Q: What does r2SCAN+rVV10 give for wurtzite AlN co-doped with Zn (16.7% of cation sites) and Si (16.7% of cation sites) (film orientation (0001), +3% biaxial strain, Al32Zn8Si8N48 simulation cell, one quasi-random structure)?
A: The ECN of Al is 3.9, the average bond length of Al is 1.908 Å, the ECN of Zn is 3.8, the average bond length of Zn is 2.040 Å, the ECN of Si is 3.9 and the average bond length of Si is 1.786 Å.

Q: What does r2SCAN+rVV10 give for HfO2 + 3.12 at.% Al + 3.12 at.% Ta (cation basis), orthorhombic Pbca, antipolar (zero stress, one Hf30AlTaO64 special quasirandom structure (SQS))?
A: The ECN of Al is 5.5, the average bond length of Al is 1.980 Å, the ECN of Hf is 6.8, the average bond length of Hf is 2.132 Å, the ECN of Ta is 6.7 and the average bond length of Ta is 2.046 Å.

Task: estimate the r2SCAN+rVV10 result for wurtzite Al0.67Sc0.33N with 8.33% La on the cation sublattice (film orientation (0001), -3% biaxial strain, Al28Sc16La4N48 simulation cell, one quasi-random structure).
Answer: ECN of Al 4.0, average bond length of Al 1.897 Å, ECN of Sc 4.0, average bond length of Sc 2.072 Å, ECN of La 4.0 and average bond length of La 2.316 Å

Task: estimate the r2SCAN+rVV10 result for a zb-AlN supercell whose cation sublattice is 4.17% beryllium and whose anion sublattice is 4.17% oxygen (zero stress, one Al46Be2N46O2 special quasirandom structure (SQS)).
Answer: ECN of Al 4.0, average bond length of Al 1.885 Å, ECN of Be 3.0, average bond length of Be 1.726 Å, ECN of N 4.0 and average bond length of N 1.879 Å

Task: estimate the r2SCAN+rVV10 result for zinc blende AlN co-doped with 33.3% Mg and 16.7% Ta on the cation sites (zero stress, one Al24Mg16Ta8N48 special quasirandom structure (SQS)).
Answer: ECN of Al 3.8, average bond length of Al 1.899 Å, ECN of Ta 3.9, average bond length of Ta 1.937 Å, ECN of Mg 3.8 and average bond length of Mg 2.066 Å

Q: What does r2SCAN+rVV10 give for polar orthorhombic (Pca21) HfO2 with Al on 6.25% of the cation sites and compensating vacancies on 1.56% of the O sites (clamped to the polar phase's (001) plane at +1% biaxial strain, in its own lowest orientation, one quasi-random Hf30Al2O63 cell)?
A: The ECN of Al is 5.0, the average bond length of Al is 1.903 Å, the ECN of Hf is 6.5, the average bond length of Hf is 2.125 Å, the ECN of O is 3.3 and the average bond length of O is 2.109 Å.

Task: estimate the r2SCAN+rVV10 result for wurtzite AlN with 16.7% In on the cation sublattice (film orientation (0001), 0% biaxial strain, Al40In8N48 simulation cell, one quasi-random structure).
Answer: ECN of Al 4.0, average bond length of Al 1.900 Å, ECN of In 4.0, average bond length of In 2.115 Å, ECN of N 3.8 and average bond length of N 1.918 Å

Task: estimate the r2SCAN+rVV10 result for t-phase Hf0.5Zr0.5O2 (space group P42/nmc) with 12.5 cation% Al and 12.5 cation% Ta (zero stress, one Hf12Zr12Al4Ta4O64 special quasirandom structure (SQS)) (remark: the tetragonal cell is distorted, and is tetragonal only on average).
Answer: ECN of Al 4.5, average bond length of Al 1.858 Å, ECN of Hf 6.1, average bond length of Hf 2.105 Å, ECN of Zr 6.4 and average bond length of Zr 2.129 Å

Task: estimate the r2SCAN+rVV10 result for wurtzite Al0.67Sc0.33N with 16.7% La on the cation sublattice (film orientation (0001), +2% biaxial strain, Al24Sc16La8N48 simulation cell, one quasi-random structure).
Answer: ECN of Al 3.9, average bond length of Al 1.933 Å, ECN of Sc 4.1, average bond length of Sc 2.129 Å, ECN of La 4.3 and average bond length of La 2.393 Å

Task: estimate the r2SCAN+rVV10 result for wurtzite AlN with Mg on 16.7% of the cation sites and Ta on 8.33% of the cation sites ((0001) film at -2% biaxial strain, one quasi-random Al36Mg8Ta4N48 cell).
Answer: ECN of Al 3.9, average bond length of Al 1.878 Å, ECN of Mg 3.9, average bond length of Mg 2.023 Å, ECN of Ta 3.9 and average bond length of Ta 1.932 Å

Q: What does r2SCAN+rVV10 give for the tetragonal P42/nmc phase of Hf0.5Zr0.5O2 with Al (6.25% of cation sites) and Ce (3.12% of cation sites), charge-balanced by vacancies on 1.56% of the O sublattice (zero stress, one Zr15Hf14Al2CeO63 special quasirandom structure (SQS)) (remark: the tetragonal cell is distorted, and is tetragonal only on average)?
A: The ECN of Al is 4.0, the average bond length of Al is 1.795 Å, the ECN of Hf is 6.5, the average bond length of Hf is 2.127 Å, the ECN of Zr is 6.5 and the average bond length of Zr is 2.142 Å.

Q: What does r2SCAN+rVV10 give for zinc blende AlN with Sc on 33.3% of the cation sites (stress-free, one quasi-random Al32Sc16N48 cell)?
A: The ECN of Al is 4.0, the average bond length of Al is 1.910 Å, the ECN of Sc is 4.0, the average bond length of Sc is 2.073 Å, the ECN of N is 3.8 and the average bond length of N is 1.949 Å.

Task: estimate the r2SCAN+rVV10 result for Ca/Hf co-substituted Al0.75Sc0.25N in the layered hexagonal phase, kept flat, with cation-site fractions of 2.08% and 2.08%, respectively (zero stress, one Al34Sc12HfCaN48 special quasirandom structure (SQS)).
Answer: ECN of Al 4.5, average bond length of Al 1.973 Å, ECN of Sc 4.9, average bond length of Sc 2.107 Å, ECN of Ca 4.9 and average bond length of Ca 2.220 Å

Q: What does r2SCAN+rVV10 give for zincblende Al0.83Sc0.17N with 2.08% Lu cation substitution (zero stress, one Al39Sc8LuN48 special quasirandom structure (SQS))?
A: The ECN of Al is 4.0, the average bond length of Al is 1.903 Å, the ECN of Sc is 4.0, the average bond length of Sc is 2.062 Å, the ECN of Lu is 4.0 and the average bond length of Lu is 2.130 Å.

Task: estimate the r2SCAN+rVV10 result for zinc blende Al0.67Sc0.33N co-doped with 2.08% Mg and 2.08% Hf on the cation sites (zero stress, one Al30Sc16HfMgN48 special quasirandom structure (SQS)).
Answer: ECN of Al 4.0, average bond length of Al 1.912 Å, ECN of Sc 4.0, average bond length of Sc 2.074 Å, ECN of Mg 4.0 and average bond length of Mg 2.068 Å

Task: estimate the r2SCAN+rVV10 result for B-substituted Al0.67Sc0.33N in the layered hexagonal phase, kept flat, with B at 8.33% cation-site occupancy (zero stress, one Al28Sc16B4N48 special quasirandom structure (SQS)).
Answer: ECN of Al 4.1, average bond length of Al 1.944 Å, ECN of Sc 4.6, average bond length of Sc 2.107 Å, ECN of B 2.7 and average bond length of B 1.497 Å

Task: estimate the r2SCAN+rVV10 result for wurtzite Al0.75Sc0.25N co-doped with Mg (4.17% of cation sites) and Si (4.17% of cation sites) (zero stress, one Al32Sc12Si2Mg2N48 special quasirandom structure (SQS)).
Answer: ECN of Al 4.0, average bond length of Al 1.900 Å, ECN of Si 4.0, average bond length of Si 1.779 Å, ECN of Sc 4.0 and average bond length of Sc 2.074 Å

Task: estimate the r2SCAN+rVV10 result for wurtzite Al0.67Sc0.33N with 16.7% Y on the cation sublattice (film orientation (0001), +2% biaxial strain, Al24Sc16Y8N48 simulation cell, one quasi-random structure).
Answer: ECN of Al 3.9, average bond length of Al 1.933 Å, ECN of Sc 4.2, average bond length of Sc 2.126 Å, ECN of Y 4.4 and average bond length of Y 2.261 Å

Task: estimate the r2SCAN+rVV10 result for anatase-phase TiO2 with 1 Al substituted for Ti and 1 Li inserted interstitially in a cell of 16 formula units (most stable of the configurations tested, unstressed, C2 space group) (remark: not checked against measurements).
Answer: ECoN(Al) 6, maximum displacement d_max of Al from its ideal site 0.02 Å, maximum displacement d_max of O from its ideal site 0.06 Å, average Li bond length 1.876 Å, minimum Li bond distance d_min 1.866 Å and ECoN(Li) 4

Q: What does r2SCAN+rVV10 give for wurtzite AlN with 41.7% Y on the cation sublattice (zero stress, one Al28Y20N48 special quasirandom structure (SQS))?
A: The ECN of Al is 3.9, the average bond length of Al is 1.929 Å, the ECN of Y is 4.0, the average bond length of Y is 2.233 Å, the ECN of N is 3.4 and the average bond length of N is 1.995 Å.

Q: What does r2SCAN+rVV10 give for Al,Gd-codoped polar orthorhombic (Pca2_1) ZrO2 with Al on 6.25% and Gd on 6.25% of the cation sites and compensating vacancies on 3.12% of the O sites (zero stress, one Zr28Al2Gd2O62 special quasirandom structure (SQS)) (remark: a more distorted form of the stress-free polar phase is lower)?
A: The ECN of Al is 5.3, the average bond length of Al is 1.918 Å, the ECN of Zr is 6.4, the average bond length of Zr is 2.133 Å, the ECN of Gd is 6.2 and the average bond length of Gd is 2.283 Å.

Task: estimate the r2SCAN+rVV10 result for Sc-doped AlN in the planar-constrained layered hexagonal phase (16.7% overall cation substitution, dopants only in every other (0001) plane) (Al40Sc8N48 supercell, zero stress).
Answer: ECN of Al 4.6, average bond length of Al 1.966 Å, ECN of Sc 4.9, average bond length of Sc 2.075 Å, ECN of N 4.6 and average bond length of N 1.981 Å

Task: estimate the r2SCAN+rVV10 result for zincblende Al0.83Sc0.17N with 12.5% Gd cation substitution (zero stress, one Al34Sc8Gd6N48 special quasirandom structure (SQS)).
Answer: ECN of Al 4.0, average bond length of Al 1.915 Å, ECN of Sc 4.0, average bond length of Sc 2.074 Å, ECN of Gd 4.0 and average bond length of Gd 2.232 Å

Task: estimate the r2SCAN+rVV10 result for Al,Ti-codoped polar orthorhombic (Pca2_1) ZrO2 with Al on 12.5% and Ti on 6.25% of the cation sites and compensating vacancies on 3.12% of the O sites (zero stress, one Zr26Al4Ti2O62 special quasirandom structure (SQS)).
Answer: ECN of Al 4.8, average bond length of Al 1.867 Å, ECN of Zr 6.3, average bond length of Zr 2.125 Å, ECN of Ti 4.8 and average bond length of Ti 1.936 Å